{"formula": "CdZn3S3Se", "sg": "P3m1", "xc": "DFT-PBEsol", "remark": "without LO-TO splitting", "highest Γ-point phonon frequency [1/cm]": 330}